First-principles data

We ran HSEsol on the (110) surface of zinc-blende Si0.5Ge0.5 (9.8 Å slab, dangling bonds saturated with H) and found that its calculated direct gap Eg,dir is 1.652 eV.
When the neutral v_Se defect (site 3 of 3) in trigonal ordered GaSe0.75S0.25 (space group P3m1) (-2.4% biaxial strain in the (0001) plane, 32-atom supercell) is calculated with PBE+D3(BJ), the average nearest-neighbor outward relaxation at the defect site is -0.236 Å and the largest displacement of a host atom is 0.246 Å.
When the N_O defect (next to 2 W) in orthorhombic RuWO5 (ruthenium tungsten oxide) (space group Amm2) (+0.75% biaxial strain in the (100) plane (indexed on the ordered cell), 20% N doping) is calculated with PBE, the DOS near EF (about ±0.4 eV) is 0.415 states/eV per atom.
We ran PET-MAD-S 1.6 (machine-learned potential) on the Ge_Al defect in cubic Zr6AlSn intermetallic (space group Pm-3) (sublattice concentration 1/4) and found that its energy of substitution is -0.5 eV.
When Be3Zn3S4Se2 (space group Cm) is calculated with PBE, the calculated direct gap Eg,dir is 2.855 eV.
When hexagonal Pb3Sn intermetallic (space group P63/mmc) is calculated with PW91, the calculated E_gap is 0.0 eV.
We ran BLYP on the (0001) surface of C40 chromium disilicide (4.2 Å thick film) (remark: doubtful: it includes the strain energy of another functional's geometry) and found that its surface energy γ is 1.2 J/m2.
When monoclinic Mg3Zn2Cd3S8 (magnesium zinc cadmium sulfide) (space group Pm) is calculated with LDA, the mass per unit volume is 3.793 g/cm³, the average nearest-neighbour interatomic distance is 2.374 Å, the lattice parameter a is 6.867 Å, the cell parameter along the b axis is 3.950 Å, the lattice parameter c is 12.87 Å and the lattice angle β of the conventional cell is 90.03 deg.
When the C_N defect in hexagonal ordered W0.5Mo0.5N (space group P63/mmc) (sublattice concentration 1/16) is calculated with r²SCAN, the lattice parameter a is 2.843 Å, the lattice parameter c is 11.49 Å, the mean dopant-site bond length (CN = 6) is 2.165 Å and the change in average atomic volume is 0.197 %.
When the (010) surface of CrNiTe2 (space group Imm2) (11.4 Å film) is calculated with PBE, the surface energy γ is 0.6 J/m2.
We ran PW91 on the Fe_Mo defect in hexagonal TaMoS2Se2 (space group P-6m2) (at a (0001) biaxial strain of -3% (ordered structure's axes), site fraction 1/4) (remark: doubtful: it includes the strain energy of another functional's geometry) and found that its energy of substitution is 2.8 eV.
We ran PBE on the (10-10) surface of trigonal Pd3CuSn4 intermetallic (space group P-3m1) (3.6 Å thick film) (remark: doubtful) and found that its DOS near EF (about ±0.2 eV) is 0.490 states/eV per atom.